r2SCAN+rVV10 predicts that the band of the O-H stretch of OH bonded to Hf and Si (one mode per cell) at the reacting site after the step O-HfCl2(OH)* + H2O → O-HfCl(OH)2* + HCl (earlier: HfCl4 binds at O-H and loses Cl as HCl, then H2O replaces the grafted group's Cl with OH, releasing HCl) on α-cristobalite SiO2(101) with 4.9 single silanols per nm² (1.6 nm² cell) (remark: the product may have lower forms) has an average bond length for the stretching mode of 0.968 Å and a Cartesian interatomic force constant along the bond of 46.7 eV/Å².